Computed values

We ran BEEF-vdW on rev-vdW-DF2 geometries on an ordered monolayer of the aminosilane C12H29NSi (O-H* + R-SiMe2(NMe2) → O-SiMe2R* + HNMe2, R = octyl) on α-Al2O3(1-102), hydroxylated with 4.1 singly coordinated (terminal) OH and 4.1 bridging OH per nm² (2.74 molecules per square nanometre, with 2 in the computational cell) (remark: not checked against measurements) and found that its reaction energy per molecule relative to the uncoated surface and gas-phase molecules (negative = favorable) is -1.15 eV.
We ran ωB97M-V//ωB97X-D3(BJ) on the gas-phase reaction InH(CH3)2 + H2 → InH2(CH3) + CH4 (remark: this method missed its lab check on activation energies) and found that its ΔH‡(298 K) relative to separated reactants on the singlet surface is 143.4 kJ/mol.
When substitutional Ti on the Cu sublattice at the Al-terminated θ-CuAl2(001)/TiN(001) coincidence interface (1 solute per 0.72 nm², 1:4 surface unit cell match, twist angle 0°, TiN strain 0.3% and 0.3%) is calculated with r²SCAN (remark: this method missed its lab check; an idealized interface, with no sites tried inside the TiN; may depend strongly on the coverage), the change in ideal work of separation per segregant atom, Rice-Wang thermodynamic model, segregant on the TiN fracture surface (negative if embrittling) is 2.59 eV and the areal change in work of separation caused by the solute (negative if embrittling), solute on the TiN fracture surface is 0.58 J/m^2.
When the reaction Sn(OCH3)4* → Sn vacancy + Sn(OCH3)4(g) at a top Sn atom (originally bonded to 6 F) on SnF4 surface with (001) orientation (lateral cell area of 1.65 nm²) is calculated with HSE06-D3(BJ)//r²SCAN+rVV10 (remark: not checked against measurements; a state may be metastable), the energy to desorb the etch product is 4.08 eV.
When the product complex of the gas-phase ligand exchange MoF5 + Al(N(CH3)2)3 → Mo(N(CH3)2)F4 + Al(N(CH3)2)2F (doublet state) is calculated with ωB97X-D3(BJ), the ΔS(298 K, 1 bar) relative to separated reactants is -200.4 J/(mol K), the internuclear distance R(Mo–N) of the additional bond between the two reactant fragments is 2.14 angstrom, the MBO(Mo–N) for the additional bond between reactants 1 and 2 is 0.64, the internuclear distance R(F–Al) of the additional bond between the two reactant fragments is 1.77 angstrom, the MBO(F–Al) for the additional bond between reactants 1 and 2 is 0.67 and the Hirshfeld charge of the first reactant fragment is -0.37 e.
We ran DD-r²SCAN on a defect pair of a N-site vacancy and O incorporated on the N sublattice in β-trisilicon tetranitride (first N site 3-coordinate by Si, mean 1.73 Å, second N site 3-coordinate by Si, mean 1.74 Å, spin-only moments 0 μB (charge +2) and 1 μB (charge +1), charge +2 in a higher-lying local minimum) (remark: one charge is never the lowest (negative U); the pair isn't bound at some charges; such values missed their lab check) and found that its vertical emission energy for radiative electron capture at charge state +2 is 2.79 eV, its vertical defect-to-conduction-band transition energy, initial charge +1 is 6.16 eV, its vertical photoluminescence energy for hole capture at charge +1 is 0.79 eV and its vertical absorption energy for exciting a valence band electron to the defect at charge +2 is 4.16 eV.
When Cd diffusing by the vacancy mechanism in hexagonal zirconium boride [P6/mmm] (substitutional on the Zr site, paired with a Zr vacancy, chemical potentials limited by the elemental phases or spontaneous vacancy formation, competing compounds neglected) is calculated with RPBE on r²SCAN geometries (remark: the same calculation in r2SCAN missed its lab check; may not be converged with the cell's size; diffusion in real samples may be far faster), the diffusion activation energy at the equilibrium vacancy concentration under Zr-rich conditions is 9.95 eV and the diffusion activation energy at the equilibrium vacancy concentration under B-rich conditions is 6.96 eV.
When Ge on Mo's site in Mo2C [Pbcn] is calculated with RPBE on r²SCAN geometries (remark: not checked against measurements), the dissolution energy of Ge with elemental bulk Ge and Mo as reference states is 2.83 eV.